Simulation summary

BeSTe2Zn2 in #186
functional: PBEsol
elastic constant C13: 32.92 GPa
elastic constant C33: 131.3 GPa
elastic constant C44: 23.71 GPa
Poisson's ratio (Hill average): 0.286
longitudinal speed of sound in a polycrystal: 4.400 km/s
transverse speed of sound in a polycrystal: 2.409 km/s

Ni8Cu in I4/mmm
functional: PBEsol
elastic constant C13: 183.1 GPa
elastic constant C33: 302.3 GPa
elastic constant C44: 138.6 GPa
largest spin moment on one atom: 0.593 μB
Poisson's ratio (Hill average): 0.308
longitudinal speed of sound in a polycrystal: 6.144 km/s

AlCOY in #186
functional: PBEsol
elastic constant C13: 105.5 GPa
elastic constant C33: 272.0 GPa
elastic constant C44: 107.8 GPa
Poisson's ratio (Hill average): 0.237
longitudinal speed of sound in a polycrystal: 8.134 km/s
transverse speed of sound in a polycrystal: 4.776 km/s

Co2Cu3Ni2 in #166
functional: PBEsol
elastic constant C13: 112.0 GPa
elastic constant C33: 362.0 GPa
elastic constant C44: 69.53 GPa
largest spin moment on one atom: 1.617 μB
Poisson's ratio (Hill average): 0.315
longitudinal speed of sound in a polycrystal: 5.806 km/s